Simulation summary

Calculations on a neutral Si-site vacancy (site 1 of 2) in ordered Si0.375Ge0.625 [P-42m, No. 111] (32-atom simulation cell, -1% equibiaxial strain parallel to (001)) with PBE yield an average outward movement of the atoms coordinating the defect site of -0.280 Å and a maximum host-atom displacement of 0.364 Å.
Calculations on a neutral Te-site vacancy (site 3 of 3) in Mo1 Se1 Te3 W1 [P3m1, No. 156] (24-atom supercell) with rev-vdW-DF2 yield an average outward movement of the atoms coordinating the defect site of -0.196 Å and a maximum host-atom displacement of 0.250 Å.
With LDA, we obtain for a neutral Al antisite on the Hf site in Al3 Au1 Hf2 [R-3m, No. 166] (24-atom supercell) an average outward movement of the atoms coordinating the defect site of 0.010 Å and a maximum host-atom displacement of 0.096 Å.
With PBE+D3(BJ), we obtain for a neutral Sn-site vacancy in Pt1 S2 Se2 Sn1 [P2/m, No. 10] (24-atom supercell) an average outward movement of the atoms coordinating the defect site of -0.013 Å and a maximum host-atom displacement of 0.380 Å.
With PBEsol, we obtain for a neutral Cu-site vacancy (13-fold site) in Cu1 Mg1 [P4mm, No. 99] (24-atom supercell) an average outward movement of the atoms coordinating the defect site of -0.061 Å and a maximum host-atom displacement of 0.196 Å.
Calculations on a neutral B-site vacancy in B1 N2 Na3 [P21/c, No. 14] (24-atom supercell) with r2SCAN yield an average outward movement of the atoms coordinating the defect site of -0.774 Å and a maximum host-atom displacement of 1.687 Å.
With PBEsol, we obtain for a neutral Mo-site vacancy in Mo1 Si6 W2 [C222, No. 21] (36-atom supercell) an average outward movement of the atoms coordinating the defect site of -0.074 Å and a maximum host-atom displacement of 0.119 Å.
Calculations on a neutral As antisite on the Ga site in Al1 As3 Ga2 [Imm2, No. 44] (30-atom supercell) with PBEsol yield an average outward movement of the atoms coordinating the defect site of 0.125 Å and a maximum host-atom displacement of 0.136 Å.